Pd₃CoSi₄ (P4mm, tetragonal) by SevenNet-l3i5 (machine-learned potential) (remark: without LO-TO splitting) -> ω_max(Γ) 403 cm-1
BiSbI₆, ultrathin sheet, +1.6% in-plane biaxial strain by DFT (PBEsol) (remark: without LO-TO splitting) -> ω_max(Γ) 164 cm-1
orthorhombic dicalcium silicide by DFT (r2SCAN) (remark: without LO-TO splitting) -> ω_max(Γ) 269 cm-1
Hg₃S₂Se (I-4m2, tetragonal) by Stillinger-Weber (force field) (remark: without LO-TO splitting) -> ω_max(Γ) 343 cm-1
Fe3TlS3 (P63/m) by PET-OMat-S (machine-learned potential) (remark: without LO-TO splitting) -> ω_max(Γ) 320 cm-1
fluorite-type Ga₂Pt (Fm-3m, cubic) by DFT (PBEsol) (remark: without LO-TO splitting) -> ω_max(Γ) 170 cm-1
ordered In₀.₅Al₀.₅N (P3m1, trigonal), 1.5 GPa by DFT (PBEsol) (remark: without LO-TO splitting) -> ω_max(Γ) 716 cm-1
Al₂Nb (I4/mmm, tetragonal), 6 GPa by PET-OMAD-S (machine-learned potential) (remark: without LO-TO splitting) -> ω_max(Γ) 341 cm-1
CaSrZr2O6 (Cmmm) by rigid-ion Morse (force field) (remark: without LO-TO splitting) -> ω_max(Γ) 880 cm-1
NaLuSSe (I4₁md, tetragonal), uniaxial ε_[110] = +1.5%, ε_⊥ = 0 by DFT (PBE) (remark: without LO-TO splitting) -> ω_max(Γ) 253 cm-1
HfCoSi4 (Amm2) by PET-OMat-S (machine-learned potential) (remark: without LO-TO splitting) -> ω_max(Γ) 412 cm-1
ZnBeS₂ (R3m, rhombohedral), +1% biaxial strain parallel to (0001) by DFT (PBEsol) (remark: without LO-TO splitting) -> ω_max(Γ) 572 cm-1